First-principles data

pseudomorphic Os/Au(110) (θ = 2 ML) was studied in r²SCAN+rVV10, where its vacuum level relative to the Fermi level equals 5.17 eV, its shortest adlayer–Au(substrate) interatomic distance, first adlayer equals 3.04 Å, its net Bader charge per atom of the first layer equals 0.06 e, its abs(m_s) per atom in the topmost layer, Hirshfeld partitioning equals 0.35 Bohr magnetons and its d-band center of the topmost atomic layer (E_F = 0) equals -1.40 eV.
The point defect Se_O in monoclinic ZnGaInO4 (P2/m) (row-ordered Ga/Zn, q = +1, S = 1/2, O site coordinated by 2 Ga and 2 Zn (mean distance 2.03 Å), approximately Cs symmetry) was studied in hybrid DFT (HSE06) (remark: this charge is never the stable one), where its sum of Ga atomic spin populations equals -0.01 electrons, its sum of In atomic spin populations equals 0.00 electrons, its sum of O atomic spin populations equals 0.39 electrons, its sum of Se atomic spin populations equals 0.56 electrons and its sum of Zn atomic spin populations equals 0.06 electrons.
Within DD-PBE0 on r²SCAN geometries, an Ru-atom interstitial in amorphous SiCN:H film material with hydrogen concentration of 39 at.% (charge state 0, averaged over the lowest-energy site in each cell) (remark: not checked against measurements; the glass is a bond-switching model; the glass settled further in some cells) is found to have a formation energy with μ_Ru set to the energy of an isolated Ru atom of -3.20 eV.
interstitial H in amorphous In-Zn oxide (In:Zn = 1:3) (153-atom sample no. 4, Fermi level at the conduction band minimum, against ½H2) was studied in HISS (remark: a learned potential made the glass; the activation energy is too high, to judge by measurements; the highest saddle's energy is only estimated), where its sum of the lowest formation energy and the long-range migration barrier, charge +1 equals 0.58 eV.
Within PBEsol + dilute-defect thermodynamics with r²SCAN vibrations, the point defect Ti_i in tetragonal TiAl3 (I4/mmm) (D0_22-ordered tetragonal phase, Ti interstitial sharing an Al site with the Al atom, Ti-Al axis ≈ ⟨001⟩) (remark: not checked against measurements) is found to have a lg c_d at thermal equilibrium, 400 °C, stoichiometric material, c_d per lattice site of -32.0, a log₁₀ of the thermal-equilibrium defect concentration per lattice site at 400 °C for an 0.2 at.% Al excess of -36.9 and a log₁₀ of the thermal-equilibrium defect concentration per lattice site at 400 °C for an 0.2 at.% Ti excess of -27.1.
Rh adatoms on Rh(111) (lateral cell area: 1.01 nm²) was studied in rev-vdW-DF2 (remark: lies above a mixture of thinner and denser layers in rev-vdW-DF2), where its surface work function at 9.9 adsorbates/nm² equals 5.02 eV, its mean atoms-in-molecules (Bader) net charge per adsorbate at 9.9 per square nanometre equals -0.04 e, its surface work function at 11.9 adsorbates/nm² equals 5.19 eV, its mean atoms-in-molecules (Bader) net charge per adsorbate at 11.9 per square nanometre equals -0.04 e, its surface work function at 13.9 adsorbates/nm² equals 5.28 eV and its mean atoms-in-molecules (Bader) net charge per adsorbate at 13.9 per square nanometre equals -0.04 e.
Within HSE06 ΔSCF on r²SCAN+rVV10 geometries, an Al atom (in C4H10Al; bonded to 2 C, and to 2 N of the surface) of the adsorbed product of the step N-H* + AlEt3 → N-AlEt2* + C2H6 on AlN(10-10) surface with every topmost Al capped by one NH2 and every topmost N by one H (1.08 nm⁻² coverage) (remark: not checked against measurements; the product may have lower forms) is found to have an Al 2p3/2 BE shift vs. Al bonded to 3 C in AlEt3(g) of -1.85 eV.
A Zn atom (bonded to 4 O; 2.51 Å from the defect) at interstitial H (charge +1; as a hydroxyl; nearest metals Zn at 2.5 Å, Zn at 2.6 Å, In at 2.6 Å, In at 2.6 Å and In at 2.8 Å) in a-InGaZnO (In:Ga:Zn = 5:1:6) was studied in LAK on r²SCAN geometries (remark: such values missed their lab check; a learned potential made the glass), where its ⁶⁷Zn NQCC (C_Q) equals -13.6 MHz.
The point defect P_S in greenockite (CdS) was studied in DD-RSH-CAM (remark: a charge may not be stable; this method missed its lab check), where its most positive stable charge equals 4 e.
Within ωB97M-V//r²SCAN+rVV10, Al(NMe2)3 adsorbed on α-cristobalite SiO2(101) with 4.9 single silanols per nm² (coverage 0.61 per nm², reacted: AlC6H19N3 (with H from the surface, on O)) (remark: the same calculation in r2SCAN+rVV10 missed its lab check; counts from the monomer, though the vapour can be largely dimers; other products may be lower) is found to have a reactive adsorption energy from the gas (negative if exothermic) of -3.16 eV.
Within transition-state theory on rev-vdW-DF2//r²SCAN+rVV10, the reaction [C4H9S]* + Ru(tmm)(CO)3 → [C4H9S]Ru(tmm)(CO)2* + CO (Ru(tmm)(CO)3 = tricarbonyl(trimethylenemethane)ruthenium) at a full inhibitor layer of butanethiol (bound by BuSH → C4H9S* + ½ H2; 5.7 per nm²), less one molecule per cell, on clean Ru(0001) (at a gas pressure of 10 Pa, in a 1.57 nm² simulation cell) (remark: not checked against measurements; from a constrained structure, not a true saddle; other bonds change too; the true top may be higher; with estimated vibrations) is found to have a log10 of the site-normalised net rate (s⁻¹) at 150 °C, parallel reactions not considered of -18.5, a log10 of the site-normalised net rate (s⁻¹) at 250 °C, parallel reactions not considered of -15.2 and a log10 of the site-normalised net rate (s⁻¹) at 350 °C, parallel reactions not considered of -12.9.
The point defect Al_La in cubic LaAl2 (Fd-3m) was studied in PBEsol + dilute-defect thermodynamics with r²SCAN vibrations (remark: not checked against measurements), where its lg c_d at thermal equilibrium, 400 °C, stoichiometric material, c_d per lattice site equals -11.2, its log₁₀ of the thermal-equilibrium defect concentration per lattice site at 400 °C for an 0.2 at.% Al excess equals -2.7 and its log₁₀ of the thermal-equilibrium defect concentration per lattice site at 400 °C for an 0.2 at.% La excess equals -21.4.
Within r²SCAN + a Boltzmann size-effect model, orthorhombic ScNiAl2 (Cmcm) (single-crystalline, specularity parameter p = 0, average over crystal orientations) (remark: not checked against measurements; its bulk resistivity comes from a calculation that missed its lab check) is found to have a square-wire resistivity at 295 K and 5 nm linewidth of 56.3 μΩ·cm, a square-wire resistivity at 295 K and 10 nm linewidth of 37.4 μΩ·cm, a square-wire resistivity at 295 K and 20 nm linewidth of 27.8 μΩ·cm and a square-wire resistivity at 295 K and 50 nm linewidth of 22.3 μΩ·cm.
NHN adsorbed on the Pt(111) surface was studied in rev-vdW-DF2, where its net QTAIM charge on the adsorbate equals -0.15 e, its ΔΦ (after minus before adsorption) at one adsorbate per 1.29 nm² equals -0.53 eV and its largest harmonic frequency of the adsorbed species equals 3255 cm^-1.
Within ωB97M-V//ωB97X-D3(BJ), the gas-phase dissociation FeI(CO)2⁻ → Fe(CO)2 + I⁻ (remark: not checked against measurements; unsure, as CCSD(T) disagrees; spin-contaminated) is found to have a dissociation energy (T = 0 K) of 2.04 eV.
An O atom (bonded to 3 Zn; 2.76 Å from the defect) at interstitial H (charge +1; as a hydroxyl; nearest metals Zn at 2.3 Å, In at 2.5 Å, Zn at 2.6 Å, In at 2.7 Å and Zn at 3.2 Å) in a-InGaZnO (In:Ga:Zn = 1:1:2) was studied in HSE06 on r²SCAN geometries (remark: such values missed their lab check; a learned potential made the glass), where its ¹⁷O quadrupolar coupling constant C_Q equals 4.19 MHz.